Computed values

PdRhLa3(001) slab (space group No. 14); DFT-r2SCAN (remark: perhaps lowered by a distortion); E_surf 0.79 J/m²
Rh3HoGe7(11-23) slab (space group No. 167); r2SCAN+rVV10; E_surf 1.37 J/m²
CdZn4O5 (space group Cmc21), (110) surface; DFT-r2SCAN; E_surf 1.09 J/m²
AlTiGe(131) slab (space group No. 63); DFT-r2SCAN; E_surf 1.38 J/m²
Hf6CN2(10-10) slab (space group No. 162); DFT-r2SCAN; E_surf 2.21 J/m²
Sb2I2F11(111) slab (space group No. 5); r2SCAN+rVV10; E_surf 0.15 J/m²
Sr4SnN4 (space group P21/c), (100) surface; DFT-r2SCAN; E_surf 0.86 J/m²
A15 BiNb3(211) slab; DFT-r2SCAN; E_surf 1.82 J/m²
Ti2ZrSb(212) slab (space group No. 131); DFT-r2SCAN; E_surf 1.44 J/m²
L21 InCu2Tb(110) slab; DFT-PBEsol; E_surf 1.41 J/m²
Hf3AlN (space group Cmcm), (011) surface; r2SCAN+rVV10; E_surf 2.38 J/m²
AsSe2(20-3) slab (space group No. 5); r2SCAN+rVV10; E_surf 0.49 J/m²
Ba3In2O6 (space group I4/mmm), (110) surface; DFT-r2SCAN; E_surf 0.93 J/m²
RbIO2F2 (space group Pca21), (111) surface; r2SCAN+rVV10 (remark: perhaps lowered by a distortion); E_surf 0.38 J/m²
Zr3HfN2(113) slab (space group No. 38); DFT-r2SCAN; E_surf 2.26 J/m²
Ir3Ge7-type Mo3Sb7(411) slab; DFT-r2SCAN; E_surf 0.95 J/m²
AlSc3(10-13) slab (space group No. 194); DFT-r2SCAN; E_surf 1.44 J/m²
ZrHf7O16(001) slab (space group No. 119); r2SCAN+rVV10; E_surf 1.70 J/m²
Ag2CdSiTeSe3 (space group Cm), (110) surface; r2SCAN+rVV10; E_surf 0.46 J/m²
SrP3(110) slab (space group No. 12); DFT-r2SCAN; E_surf 0.76 J/m²
CuZr5Sb3(21-30) slab (space group No. 193); DFT-r2SCAN; E_surf 1.43 J/m²
InBa2SbSe5(021) slab (space group No. 36); DFT-r2SCAN (remark: may be polar); E_surf 0.49 J/m²
Sn2Pb2As3(10-14) slab (space group No. 166); r2SCAN+rVV10; E_surf 0.59 J/m²
AlKSb4(001) slab (space group No. 62); DFT-r2SCAN; E_surf 0.45 J/m²